Computed values

Q: What does HSE give for the Vac_{O}–Y_{Hf} center in o-hafnium(IV) oxide in #29 (charge +2, spin 1/2, on the O site with 3 Hf at a mean 2.10 Å, about C1 symmetry, nucleus: Y with 7 O at 2.17 to 2.82 Å, part of the defect, 2.34 Å from the atom with the most spin) (remark: the electron may be partly the host's own)?
A: The atomic spin population (Voronoi partitioning) is -0.001 electrons, the integrated d spin density inside the atomic PAW sphere is -0.002 electrons and the f-electron spin density integrated over the atomic PAW sphere is 0.001 electrons.

Q: What does HSE give for vanadium at the silicon position paired with beryllium at the silicon position in 4H-carborundum (4H polytype, charge 0, spin 1/2, on the hexagonal site of Si and the quasi-cubic site of Si, about C1 symmetry, nucleus: Si with 4 C at 1.86 to 1.90 Å, 1.86 Å from the atom with the most spin, the 3rd highest in isotropic coupling's size of 3 such)?
A: The atomic spin population (Voronoi partitioning) is 0.003 electrons, the integrated s spin density inside the atomic PAW sphere is -0.003 electrons, the net p-electron spin within the atom's projector augmented-wave sphere is -0.007 electrons and the integrated d spin density inside the atomic PAW sphere is 0.008 electrons.